DFT results

Within DFT (PBEsol), TlIn3H4S4 [P1] (remark: doubtful: it includes the strain energy of another functional's geometry) is found to have a formation energy of -0.28 eV/atom.
Pt<sub>5</sub>Tl [Cmmm, No. 65] was studied in DFT-LDA (remark: doubtful: it includes the strain energy of another functional's geometry), where its formation energy equals 0.01 eV/atom.
Within DFT (PBEsol), ordered TlGaSTe<sub>0.5</sub>Se<sub>0.5</sub> [Pm, No. 6] is found to have a formation energy of -0.30 eV/atom.
Within r2SCAN meta-GGA, AcCuF6 [C2/m] is found to have a formation energy of -3.13 eV/atom.
Within DFT (PBEsol), trigonal NaGaTe2 [P-3m1, no. 164] is found to have a formation energy of -0.44 eV/atom.
La2Fe2Al2C [C2/m] was studied in optB88-vdW (remark: doubtful: it includes the strain energy of another functional's geometry), where its formation energy equals -0.38 eV/atom.
Within r2SCAN meta-GGA, ordered ZnSe<sub>0.25</sub>Te<sub>0.75</sub> [R3m, No. 160] is found to have a formation energy of -0.61 eV/atom.
Within r2SCAN meta-GGA, ordered Mg<sub>0.25</sub>Hg<sub>0.25</sub>Zn<sub>0.5</sub>S [P3m1, No. 156] is found to have a formation energy of -0.94 eV/atom.
ordered Rb<sub>3</sub>Au<sub>2</sub>Br<sub>0.5</sub>Cl<sub>0.5</sub> [I4/mmm, No. 139] was studied in PET-OMat-S (machine-learned potential), where its formation energy equals -0.83 eV/atom.
LiLa<sub>2</sub>CuO<sub>2</sub>Te<sub>2</sub> [P-4m2, No. 115] was studied in HSE06 hybrid DFT (remark: doubtful: it includes the strain energy of another functional's geometry), where its formation energy equals -2.26 eV/atom.
Ag<sub>2</sub>CuNbTe<sub>4</sub> [P-42m, No. 111] was studied in PET-OMAD-S (machine-learned potential), where its formation energy equals -0.19 eV/atom.
Within HSE06 hybrid DFT, VPd<sub>2</sub>Zn [P4/mmm, No. 123] is found to have a formation energy of -0.45 eV/atom.